Calculated properties

compound & system & theory & remark & Zr 3d5/2 chemical shift relative to Zr bonded to 4 N in gaseous Zr(N(CH3)2)4 [eV] \\
\hline
HfO2(-111) (monoclinic, clean surface) & Zr atom (bonded to 4 N, and to 2 O of the surface) of intact adsorbed Zr(NMe2)4, coverage 0.76 per nm² & HSE06 ΔSCF on r²SCAN+rVV10 geometries & not checked against measurements; less sure for a transition metal in a compound & 0.55 \\